{"compound": "(110)-oriented LiCl surface", "space_group": "F-43m, No. 216", "system": "d_slab = 15.4 Å", "method": "MACE-MPA-0 (machine-learned potential)", "surface energy [J/m2]": 0.2}
{"compound": "Ag3PS4", "space_group": "Pmn21, No. 31", "system": "Se incorporated on the Ag sublattice (site 1 of 2), 1 out of 12", "method": "HSE06", "remark": "doubtful: it includes the strain energy of another functional's geometry", "substitution energy [eV]": 1.7}